First-principles data

Hf0.5Zr0.5O2 in the tetragonal P42/nmc phase with 12.5% titanium substitution on the cation sublattice, Hf14Zr14Ti4O64 SQS supercell, one configuration, matched to the polar phase's (001) plane at 0% biaxial strain, own lowest-energy orientation
functional: DFT-r2SCAN
remark: the same calculation in r2SCAN+rVV10 missed its lab check; the tetragonal cell is distorted, and is tetragonal only on average
energy relative to the polar Pca21 film: 20.4 meV per formula unit

Ru(dmpd)2* → Ru(CH3C(CH)CHC(CH2)CH3)(dmpd)* + H* step on a ruthenium(10-15) surface precovered with 5.9 CO per nm², 1.69 nm² cell, dmpd: 2,4-dimethylpentadienyl
functional: RPBE//rev-vdW-DF2
remark: the reactant is unbound in this method, so this means little
activation barrier from the adsorbed reactant: 0.04 eV